{"compound": "the gas-phase dissociation SiF(SH)⁺ → SiF⁺ + SH", "method": "ωB97M-V//ωB97X-D3(BJ)", "remark": "not checked against measurements", "dissociation energy at 0 K [eV]": 1.55}
{"compound": "gas-phase fragmentation of the AlClBr⁻ anion to Br⁻ and neutral AlCl", "method": "ωB97M-V//ωB97X-D3(BJ)", "remark": "not checked against measurements", "dissociation energy at 0 K [eV]": 1.38}
{"compound": "gas-phase dissociation SnCl2(NMe2)⁻ → SnCl2 + NMe2⁻", "method": "ωB97M-V//ωB97X-D3(BJ)", "remark": "not checked against measurements", "dissociation energy at 0 K [eV]": 3.69}
{"compound": "gas-phase unimolecular decomposition of the ReO₃(NH₂) cation to the ReO₃ cation and neutral NH₂", "method": "ωB97M-V//ωB97X-D3(BJ)", "remark": "not checked against measurements", "dissociation energy at 0 K [eV]": 3.80}
{"compound": "dissociation of gas-phase RhFCl⁺ into RhF⁺ and Cl", "method": "ωB97M-V//ωB97X-D3(BJ)", "remark": "not checked against measurements; a ground state's spin is unsure", "dissociation energy at 0 K [eV]": 2.00}
{"compound": "gas-phase dissociation Nb(NtBu)Br2⁺ → NbBr2⁺ + NtBu", "method": "ωB97M-V//ωB97X-D3(BJ)", "remark": "not checked against measurements", "dissociation energy at 0 K [eV]": 5.63}
{"compound": "gas-phase dissociation SnH3(vinyl)⁺ (rearranged) → SnH2(vinyl) + H⁺", "method": "ωB97M-V//ωB97X-D3(BJ)", "remark": "not checked against measurements", "dissociation energy at 0 K [eV]": 8.92}
{"compound": "the gas-phase dissociation Ru(cod)⁻ → Ru⁻ + cod", "system": "cod: 1,5-cyclooctadiene", "method": "ωB97M-V//ωB97X-D3(BJ)", "remark": "not checked against measurements; an atom's spin-orbit lowering may be too small; more diffuse functions might bind the anion more", "dissociation energy at 0 K [eV]": 1.97}
{"compound": "gas-phase dissociation Se(OH)(OEt)⁻ → Se(OH)⁻ + OEt", "method": "ωB97M-V//ωB97X-D3(BJ)", "remark": "not checked against measurements; a structure keeps a stray imaginary mode", "dissociation energy at 0 K [eV]": 1.35}
{"compound": "the gas-phase dissociation SiCl(OSiH3)⁺ → Si(OSiH3) + Cl⁺", "method": "ωB97M-V//ωB97X-D3(BJ)", "remark": "not checked against measurements", "dissociation energy at 0 K [eV]": 8.62}
{"compound": "bond cleavage in gaseous YCl₃(C₂H₄)⁻ yielding YCl₂(C₂H₄)⁻ and a neutral Cl atom", "method": "ωB97M-V//ωB97X-D3(BJ)", "remark": "not checked against measurements", "dissociation energy at 0 K [eV]": 4.85}
{"compound": "gas-phase dissociation TaMeCl3⁺ → TaMeCl2 + Cl⁺", "method": "ωB97M-V//ωB97X-D3(BJ)", "remark": "not checked against measurements; a ground state's spin is unsure", "dissociation energy at 0 K [eV]": 10.74}